Calculated properties

bond scission in SiCl3N(C(CH3)(NCH(CH3)2))(CH(CH3)2)* giving iPr-amd* + SiCl3* on CoSi(100) with mixed Co/Si termination, iPr-amd: N,N'-diisopropylacetamidinate by harmonic transition-state theory on rev-vdW-DF2 (remark: this method missed its lab check on barriers; only an estimate, as no saddle converged; further bonds break past the saddle) -> base-10 logarithm of the per-site reverse rate constant in s⁻¹ at 300 °C and unit coverages -12.0, reactive sticking coefficient at 300 °C (log10) -5.5
elementary step Al(CH3)3* + RhCl(PF3)2* → Al(CH3)3Cl* + Rh(PF3)2* on Al/Rh-terminated RhAl(110) by harmonic transition-state theory on optB88-vdW//rev-vdW-DF2 (remark: the same calculation in rev-vdW-DF2 missed its lab check on barriers; a pose with a barely broken bond is lower; only an estimate, as no saddle converged) -> base-10 logarithm of the per-site reverse rate constant in s⁻¹ at 300 °C and unit coverages 6.8
reaction Hhfac* → hfac* + H* on Ir(111), Hhfac: hexafluoroacetylacetone (enol), hfac: hexafluoroacetylacetonate by harmonic transition-state theory on RPBE//rev-vdW-DF2 -> base-10 logarithm of the per-site reverse rate constant in s⁻¹ at 300 °C and unit coverages 8.8, reactive sticking coefficient at 300 °C (log10) -13.8
the reaction AlHCl* → AlH* + Cl* on Rh(111) by harmonic transition-state theory on rev-vdW-DF2 (remark: this method missed its lab check on barriers; the barrier may be far too high, as the path may not begin at the reactant's lowest pose) -> base-10 logarithm of the per-site reverse rate constant in s⁻¹ at 300 °C and unit coverages 9.9
the reaction MoI2* → MoI* + I* on Mo(110) precovered with 10.7 N per nm², 1.12 nm² cell by harmonic transition-state theory on rev-vdW-DF2 (remark: this method missed its lab check on clean surfaces' barriers; the layer rearranges into a lower form than its reference; the surface itself rearranges; the layer has a lower arrangement that the search missed; the barrier may be too high, as the path starts above the reactants' lowest state; the layer rearranges into a higher form than its reference, and a lower one may exist) -> base-10 logarithm of the per-site reverse rate constant in s⁻¹ at 300 °C and unit coverages -1.3
the reaction TiCl4* + AlH2* → AlH2Cl* + TiCl3* on Al-terminated γ-TiAl(110) by harmonic transition-state theory on r2SCAN+rVV10//rev-vdW-DF2 (remark: the same calculation in rev-vdW-DF2 missed its lab check on barriers; a bond is so stretched that an adsorbate may be little more than its pieces; the energy of spin polarization is rev-vdW-DF2's; the slab's lower magnetic state isn't used) -> base-10 logarithm of the per-site reverse rate constant in s⁻¹ at 300 °C and unit coverages 8.9
reaction cyclo[CH2CH2CH2CH2CH2]* → cyclo[CH2CH2CH2CH2CH]* + H* on Mo/N-terminated β-Mo2N(001) by harmonic transition-state theory on RPBE//rev-vdW-DF2 -> base-10 logarithm of the per-site reverse rate constant in s⁻¹ at 300 °C and unit coverages 7.1, reactive sticking coefficient at 300 °C (log10) -13.3
reaction cyclo[CCHCHCHCH]* → CHCHCHCHC* on Si-terminated tetragonal MoSi2(112) by harmonic transition-state theory on r2SCAN+rVV10//rev-vdW-DF2 (remark: the same calculation in rev-vdW-DF2 missed its lab check on barriers; the surface itself rearranges; the barrier may be too low, as DFT didn't follow the whole path) -> log10(k_rev/s⁻¹) at 300 °C 3.4
the reaction SiFI2* → SiI2* + F* on Si-terminated tetragonal WSi2(112) by harmonic transition-state theory on RPBE//rev-vdW-DF2 (remark: a pose with a barely broken bond is lower) -> base-10 logarithm of the per-site reverse rate constant in s⁻¹ at 300 °C and unit coverages 1.9
reaction TaCl5* + AlH3* → AlH3Cl* + TaCl4* on the Al-terminated Al3Ta(110) surface by harmonic transition-state theory on RPBE//rev-vdW-DF2 (remark: the program warned about an electronic state) -> base-10 logarithm of the per-site reverse rate constant in s⁻¹ at 300 °C and unit coverages -0.5
reaction NiCl* → Ni* + Cl* on Al/Ni-terminated NiAl(110) precovered with 6.4 CH per nm², in-plane cell area 0.94 nm² by harmonic transition-state theory on optB88-vdW//rev-vdW-DF2 (remark: the same calculation in rev-vdW-DF2 missed its lab check on clean surfaces' barriers; the layer rearranges into a lower form than its reference; the surface itself rearranges; the layer has a lower arrangement that the search missed; counts from the reactant's rearranged layer) -> base-10 logarithm of the per-site reverse rate constant in s⁻¹ at 300 °C and unit coverages 7.6
the reaction Si3H8* → SiH3SiH2* + SiH3* on Si-terminated MnP-type RhSi(011) (axes b < a < c) by harmonic transition-state theory on r2SCAN+rVV10//rev-vdW-DF2 (remark: the same calculation in rev-vdW-DF2 missed its lab check on barriers; an adsorbate has partly split; it probably has a faster way to split; only an estimate, as no saddle converged) -> base-10 logarithm of the per-site reverse rate constant in s⁻¹ at 300 °C and unit coverages -9.6
H abstraction from adsorbed AlH2(N(CH3)3), giving AlH(N(CH3)3)* + H*, on Al/Co-terminated CoAl(110) by harmonic transition-state theory on optB88-vdW//rev-vdW-DF2 (remark: the same calculation in rev-vdW-DF2 missed its lab check on barriers) -> base-10 logarithm of the per-site reverse rate constant in s⁻¹ at 300 °C and unit coverages 9.9
reaction AlH3Br* + TiBr3* → TiHBr3* + AlH2Br* on the Al-terminated Al3Ti(110) surface by harmonic transition-state theory on optB88-vdW//rev-vdW-DF2 (remark: the same calculation in rev-vdW-DF2 missed its lab check on barriers; no saddle was found on the path) -> base-10 logarithm of the per-site reverse rate constant in s⁻¹ at 300 °C and unit coverages 8.0
reaction Si2* → 2 Si* on Ni/Si-terminated NiSi(111) by harmonic transition-state theory on r2SCAN+rVV10//rev-vdW-DF2 (remark: the same calculation in rev-vdW-DF2 missed its lab check on barriers; the barrier may be far too high, as the path may not begin at the reactant's lowest pose) -> base-10 logarithm of the per-site reverse rate constant in s⁻¹ at 300 °C and unit coverages 0.1
scission of surface-bound SiH3OH into surface-bound SiH3 and OH on Ru(0001) by harmonic transition-state theory on r2SCAN+rVV10//rev-vdW-DF2 (remark: the same calculation in rev-vdW-DF2 missed its lab check on barriers; it probably has a faster way to split; only an estimate, as no saddle converged; a reactant or product has no intact minimum) -> base-10 logarithm of the per-site reverse rate constant in s⁻¹ at 300 °C and unit coverages 5.8
reaction NH* + O* → OH* + N* on Si-terminated CoSi2(111) by harmonic transition-state theory on RPBE//rev-vdW-DF2 (remark: the surface itself rearranges) -> base-10 logarithm of the per-site reverse rate constant in s⁻¹ at 300 °C and unit coverages 12.3
dissociation of adsorbed CH3NH into adsorbed CH3N and an adsorbed H atom on Si-terminated PtSi(011) (axes b < a < c) by harmonic transition-state theory on optB88-vdW//rev-vdW-DF2 (remark: the same calculation in rev-vdW-DF2 missed its lab check on barriers; the surface itself rearranges) -> base-10 logarithm of the per-site reverse rate constant in s⁻¹ at 300 °C and unit coverages 3.1
reaction Al(CH3CH(CH2)CH3)2(dmap)* → Al(CH3CH(CH2)CH3)(dmap)* + CH3CH(CH2)CH3* on Al-terminated θ-CuAl2(001), dmap: 1-dimethylamino-2-propoxide by harmonic transition-state theory on RPBE//rev-vdW-DF2 -> base-10 logarithm of the per-site reverse rate constant in s⁻¹ at 300 °C and unit coverages -1.7, reactive sticking coefficient at 300 °C (log10) -16.6
elementary step SiHCl3* + * → SiCl3* + H* on Mo3Si(110) with Si termination by harmonic transition-state theory on RPBE//rev-vdW-DF2 (remark: the saddle is mainly another motion than the bond's breaking) -> base-10 logarithm of the per-site reverse rate constant in s⁻¹ at 300 °C and unit coverages 7.2, reactive sticking coefficient at 300 °C (log10) -6.8
elementary step *Ti(NH)Cl3 → *Ti(HCl)NCl2 on the N/Ti-terminated (100) surface of TiN by harmonic transition-state theory on optB88-vdW//rev-vdW-DF2 (remark: the same calculation in rev-vdW-DF2 missed its lab check on barriers; a bond is so stretched that an adsorbate may be little more than its pieces) -> log10(k_rev/s⁻¹) at 300 °C 11.6
the reaction Zn(C2H5)F* → Zn(C2H5)* + F* on W(110) by harmonic transition-state theory on optB88-vdW//rev-vdW-DF2 (remark: the same calculation in rev-vdW-DF2 missed its lab check on barriers; no saddle, as the path falls straight to the products) -> base-10 logarithm of the per-site reverse rate constant in s⁻¹ at 300 °C and unit coverages 10.9, reactive sticking coefficient at 300 °C (log10) 0.0
the reaction SiH3Cl* → SiH3* + Cl* on Si-terminated C54-TiSi2(111) precovered with 8.8 Si per nm², 1.36 nm² cell by harmonic transition-state theory on RPBE//rev-vdW-DF2 -> base-10 logarithm of the per-site reverse rate constant in s⁻¹ at 300 °C and unit coverages 0.5, reactive sticking coefficient at 300 °C (log10) -12.4
Ta(CH2)(CH3)2Cl2* → Ta(CH3)2Cl2* + CH2* on Si-terminated TaSi2(10-12) by harmonic transition-state theory on RPBE//rev-vdW-DF2 (remark: the surface itself rearranges; the barrier may be far too high, as the path may not begin at the reactant's lowest pose) -> base-10 logarithm of the per-site reverse rate constant in s⁻¹ at 300 °C and unit coverages 0.9